First-principles data

formula; symmetry; case; method; remark; result
Fe; Fm-3m; -; GGA-PBEsol; -; "elastic stiffness coefficient c12 198.0 GPa; elastic stiffness coefficient c44 262.4 GPa"
Ba₂HfVS₆; P3̄m1, trigonal; -; LDA; doubtful: it includes the strain energy of another functional's geometry; ΔHf -1.8 eV atom⁻¹
TiSiC₂; P3m1, trigonal; +1% biaxial strain in the (0001) plane; LDA; -; lowest zone-centre optic mode frequency (negative when imaginary) 68.78 1/cm
RbNiAsO₄; R3̄, rhombohedral; -; r²SCAN; -; total magnetic moment per atom 0.0 μB per atom
ScVSi2; Pmma; at 5 GPa; GGA-PBE; -; "longest V–X distance (X = first-shell neighbor) 2.588 Å; ΔV/V -3.919 %"
GeSi₂O₆; C2, monoclinic; +2% uniaxial strain along [001]; GGA-PBEsol; -; theoretical direct gap Eg,dir 4.830 eV
SrBi₂TiO₆; R32, rhombohedral; -; PET-OMat-S (machine-learned potential); -; cell volume per atom 17 Å³ per atom
L12 Pt3In; Pm-3m; -; GGA-PBEsol; -; "near-Fermi-level density of states (DOS, window half-width ≈ 0.2 eV) 0.751 states/eV per atom; mean Fermi velocity ⟨vF⟩ 3.918 10⁵ m/s; VRH shear modulus G 76.37 GPa; E_Hill 206.2 GPa; elastic stiffness coefficient c11 300.3 GPa; elastic stiffness coefficient c12 194.2 GPa"
Cu₂InAlO₄; P3̄m1, trigonal; -1.5% biaxial strain in the (10-10) plane; SevenNet-l3i5 (machine-learned potential); -; cell volume per atom 12 Å³ per atom
W₄Se₇Te; Pm, monoclinic; +0.8% biaxial strain in the (001) plane; PBE+D3(BJ); -; cell volume per atom 21 Å³ per atom
rock-salt TiN; Fm3̄m, cubic; +1.5% biaxial strain in the (110) plane; LDA; -; "near-Fermi-level density of states (DOS, window half-width ≈ 0.2 eV) 0.406 states/eV per atom; mean Fermi velocity ⟨vF⟩ 7.189 10⁵ m/s; strain-induced change in total energy 8.164 meV/atom; mean in-plane stress (negative in compression) 9.338 GPa"
cubic NbN; -; -; r²SCAN; -; "near-Fermi-level density of states (DOS, window half-width ≈ 0.2 eV) 0.475 states/eV per atom; mean Fermi velocity ⟨vF⟩ 8.495 10⁵ m/s"
CuSnO₂; P4mm, tetragonal; -; PBE+D3(BJ); -; "near-Fermi-level density of states (DOS, window half-width ≈ 0.2 eV) 0.440 states/eV per atom; mean Fermi velocity ⟨vF⟩ 3.328 10⁵ m/s"
Lu₃PbS₄; Pm3̄m, cubic; -; LDA; -; theoretical energy gap 0.0 eV
CoAg₂; P3̄m1, trigonal; on the lattice of CoCu2; GGA-PBEsol; -; "near-Fermi-level density of states (DOS, window half-width ≈ 0.2 eV) 0.782 states/eV per atom; mean Fermi velocity ⟨vF⟩ 3.880 10⁵ m/s; spin polarisation in the vicinity of the Fermi level -57.16 %; largest local spin magnetic moment μ_spin 1.220 μ_B"
NiCuAl₂; P4/mmm, tetragonal; -; SevenNet-0 (machine-learned potential); doubtful: it relaxed to a cell whose proportions differ from the given one's by over 8%; cell volume per atom 13 Å³ per atom